| compound | symmetry | theory | result |
|---|---|---|---|
| lanthanum orthoantimonate | C2/c | DFT (r2SCAN) | centroid of the La-projected phonon DOS 141 cm-1; centroid of the Sb-projected phonon DOS 228 cm-1; centroid of the O-projected phonon DOS 426 cm-1 |
| Mo<sub>2</sub>LaRbO<sub>8</sub> | P4/nnc | DFT (r2SCAN) | centroid of the Rb-projected phonon DOS 72 cm-1; centroid of the La-projected phonon DOS 130 cm-1; centroid of the Mo-projected phonon DOS 291 cm-1; centroid of the O-projected phonon DOS 422 cm-1 |
| NiZr<sub>5</sub>Sb<sub>3</sub> | P6<sub>3</sub>/mcm | DFT (r2SCAN) | centroid of the Zr-projected phonon DOS 157 cm-1; centroid of the Ni-projected phonon DOS 145 cm-1; centroid of the Sb-projected phonon DOS 137 cm-1 |
| trimagnesium diborate | Pnnm | DFT (r2SCAN) | centroid of the Mg-projected phonon DOS 326 cm-1; centroid of the B-projected phonon DOS 896 cm-1; centroid of the O-projected phonon DOS 523 cm-1 |
| MgSbF<sub>6</sub> | R-3 | DFT (r2SCAN) | average phonon wavenumber 252 cm-1; equivalent Debye temperature for the first phonon frequency moment 484 K; widest gap in the phonon density of states 77 cm-1; zero-point vibrational energy (ZPVE) 46.9 meV per atom; specific heat at constant volume at 298 K 0.662 kJ/(kg K) |
| CaSr<sub>2</sub>Se<sub>3</sub> | P-3m1 | r2SCAN+rVV10 | centroid of the Sr-projected phonon DOS 120 cm-1; centroid of the Ca-projected phonon DOS 168 cm-1; centroid of the Se-projected phonon DOS 126 cm-1 |
| half-Heusler GaLiSi | - | DFT (r2SCAN) | centroid of the Li-projected phonon DOS 321 cm-1; centroid of the Ga-projected phonon DOS 164 cm-1; centroid of the Si-projected phonon DOS 282 cm-1 |
| ZnAlF<sub>5</sub>·2H<sub>2</sub>O | Imma | DFT (r2SCAN) | centroid of the Zn-projected phonon DOS 179 cm-1; centroid of the Al-projected phonon DOS 456 cm-1; centroid of the O-projected phonon DOS 402 cm-1; centroid of the H-projected phonon DOS 1673 cm-1; centroid of the F-projected phonon DOS 322 cm-1 |
| VTaTiO<sub>6</sub> | P4<sub>2</sub>nm | r2SCAN+U | centroid of the Ti-projected phonon DOS 282 cm-1; centroid of the Ta-projected phonon DOS 153 cm-1; centroid of the V-projected phonon DOS 286 cm-1; centroid of the O-projected phonon DOS 439 cm-1 |
| Fe(N2H5)2(SO4)2 | P-1 | r2SCAN+U+rVV10 | centroid of the Fe-projected phonon DOS 196 cm-1; centroid of the N-projected phonon DOS 698 cm-1; centroid of the H-projected phonon DOS 1803 cm-1; centroid of the S-projected phonon DOS 675 cm-1; centroid of the O-projected phonon DOS 496 cm-1 |
| orthorhombic palladium disulfide | - | r2SCAN+rVV10 | average phonon wavenumber 245 cm-1; equivalent Debye temperature for the first phonon frequency moment 470 K; widest gap in the phonon density of states 67 cm-1; zero-point vibrational energy (ZPVE) 45.5 meV per atom; specific heat at constant volume at 298 K 0.383 kJ/(kg K) |
| Sm<sub>4</sub>Si<sub>2</sub>O<sub>7</sub>S<sub>3</sub> | I4<sub>1</sub>/amd | DFT (r2SCAN) | centroid of the Sm-projected phonon DOS 126 cm-1; centroid of the Si-projected phonon DOS 586 cm-1; centroid of the O-projected phonon DOS 492 cm-1; centroid of the S-projected phonon DOS 223 cm-1 |
| RhYTeO<sub>6</sub> | P-31c | DFT (r2SCAN) | centroid of the Y-projected phonon DOS 171 cm-1; centroid of the Rh-projected phonon DOS 266 cm-1; centroid of the Te-projected phonon DOS 255 cm-1; centroid of the O-projected phonon DOS 469 cm-1 |
| V<sub>3</sub>CoO<sub>8</sub> | P1 | r2SCAN+U | centroid of the Co-projected phonon DOS 219 cm-1; centroid of the V-projected phonon DOS 337 cm-1; centroid of the O-projected phonon DOS 440 cm-1 |
| PdBaF<sub>4</sub> | I4/mcm | DFT (r2SCAN) | centroid of the Ba-projected phonon DOS 103 cm-1; centroid of the Pd-projected phonon DOS 184 cm-1; centroid of the F-projected phonon DOS 272 cm-1 |
| kesterite SnZnCuAgSe<sub>4</sub> | - | r2SCAN+rVV10 | centroid of the Ag-projected phonon DOS 80 cm-1; centroid of the Cu-projected phonon DOS 115 cm-1; centroid of the Zn-projected phonon DOS 144 cm-1; centroid of the Sn-projected phonon DOS 136 cm-1; centroid of the Se-projected phonon DOS 153 cm-1 |
| Mg<sub>3</sub>Se<sub>2</sub>S | Immm | DFT (r2SCAN) | centroid of the Mg-projected phonon DOS 207 cm-1; centroid of the Se-projected phonon DOS 138 cm-1; centroid of the S-projected phonon DOS 212 cm-1 |
| PtNa<sub>2</sub>C<sub>2</sub> | P-3m1 | DFT (r2SCAN) | centroid of the Na-projected phonon DOS 159 cm-1; centroid of the Pt-projected phonon DOS 104 cm-1; centroid of the C-projected phonon DOS 653 cm-1 |
| Pd<sub>3</sub>Zr<sub>3</sub>Sb<sub>4</sub> | I-43d | DFT (r2SCAN) | centroid of the Zr-projected phonon DOS 128 cm-1; centroid of the Pd-projected phonon DOS 146 cm-1; centroid of the Sb-projected phonon DOS 131 cm-1 |
| HgK<sub>2</sub>Rb<sub>2</sub>Sb<sub>2</sub> | R-3m | r2SCAN+rVV10 | centroid of the Rb-projected phonon DOS 62 cm-1; centroid of the K-projected phonon DOS 93 cm-1; centroid of the Hg-projected phonon DOS 66 cm-1; centroid of the Sb-projected phonon DOS 85 cm-1 |
| Bi<sub>2</sub>LaLi<sub>3</sub> | P-3m1 | DFT (r2SCAN) | centroid of the Li-projected phonon DOS 272 cm-1; centroid of the La-projected phonon DOS 94 cm-1; centroid of the Bi-projected phonon DOS 72 cm-1 |
| ZrCa<sub>6</sub>Se<sub>8</sub> | Fm-3m | r2SCAN+rVV10 | centroid of the Ca-projected phonon DOS 180 cm-1; centroid of the Zr-projected phonon DOS 146 cm-1; centroid of the Se-projected phonon DOS 135 cm-1 |
| magnesium ferrite | Fd-3m | r2SCAN+U | centroid of the Mg-projected phonon DOS 340 cm-1; centroid of the Fe-projected phonon DOS 247 cm-1; centroid of the O-projected phonon DOS 441 cm-1 |
| gallium(II) oxide | P4<sub>1</sub>2<sub>1</sub>2 | DFT (r2SCAN) | centroid of the Ga-projected phonon DOS 225 cm-1; centroid of the O-projected phonon DOS 455 cm-1 |